At the r2SCAN+rVV10 level, the manganese chromium telluride MnCr4Te8 [R-3m, #166] shows an electronic density of states at the Fermi level N(EF) of 0.32 per eV per atom.